Calculated properties

| formula | space group | case | theory | remark | result |
|---|---|---|---|---|---|
| SrAg4Ge2 | Cmmm | - | PET-OMat-S (machine-learned potential) | - | shear modulus (Hill average) 22.07 GPa; Young's modulus (Hill average) 59.12 GPa; Poisson's ratio (Hill average) 0.339; longitudinal speed of sound in a polycrystal 3.477 km/s; transverse speed of sound in a polycrystal 1.714 km/s; elastic Debye temperature 207.7 K |
| IrSn₄(100) slab | P4/nbm | 12.7 Å slab | hybrid DFT (HSE06) | - | work function 4.27 eV |
| Re₂SSe₂Te | P1̄ | Cr-on-Re substitution (next to 3 Re, 1 S, 3 Se and 2 Te), 1 of 12 replaced | r²SCAN+D3(BJ) | - | substitution energy -0.02 eV |
| ZrNb₂Si₂C₅ | P3m1 | Al-on-Si substitution (site 2 of 2), 1 of 8 replaced | DFT (r2SCAN) | - | lattice constant a 3.310 Å; lattice constant c 13.87 Å; mean distance from the doped site to its 4 nearest neighbours 2.064 Å; change in volume per atom 0.779 % |
| MgSnFeF₆(100) slab | C2 | 5.3 Å slab | DFT (PBEsol) | - | electron affinity 3.67 eV |
| MgPd₂Ga | Fm3̄m | Al-on-Mg substitution, 1 of 8 replaced | DFT (r2SCAN) | - | lattice constant a 6.193 Å; mean distance from the doped site to its 8 nearest neighbours 2.598 Å; change in volume per atom -0.292 % |
| In₆P₅As | Pmm2 | Ru-on-In substitution (site 4 of 4), 1 of 12 replaced | DFT (r2SCAN) | - | substitution energy 1.81 eV |
| CaCoMnGe₂(100) slab | I4̄m2 | 3.9 Å slab | hybrid DFT (HSE06) | - | net magnetic moment 1.20 μB/atom |
| Y₃O | P6₃22 | neutral Y self-interstitial, supercell of 24 atoms | DFT (PBEsol) | - | density of states within about 0.4 eV of the Fermi level 0.936 states/eV per atom |
| La3PSe2 | Immm | neutral P vacancy, 30-atom cell, from the pure elements | hybrid DFT (HSE06) | doubtful: it includes the strain energy of another functional's geometry | formation energy 4.26 eV |
| V₃CrPt₁₂ | Im3̄m | - | DFT (LDA) | - | formation energy -0.40 eV/atom |
| BeZnS₂ | Pmn2₁ | - | sX-LDA | doubtful | hole mass (harmonic mean over directions) 0.735 m_e |